an optimally tuned hybrid (PBE-based, with a spin-orbit correction) gives K2PoO3 (Cm) a min. direct gap minus Eg (optimally tuned hybrid DFT) of 0.54 eV.

DFT-r2SCAN predicts that Y3SbTe2Cl2 (Cmmm, no. 65) has a total magnetic moment per atom of 0.00 μB/atom.

r2SCAN+rVV10 gives HfAs2O6F2 (P-3, no. 147) an enthalpy of formation of -2.25 eV/atom.

DFT-r2SCAN predicts that GdZrF7 (P21) has a shear modulus of 30 GPa and a Young modulus of 74 GPa.